Computed values

| Compound | Space group | Theory | Mass-specific isochoric heat capacity at 298 K [J/g·K] |
|---|---|---|---|
| KAlH4P4O14 | No. 2 | r²SCAN+rVV10 | 0.784 |
| NaZnAs | No. 129 | r2SCAN | 0.440 |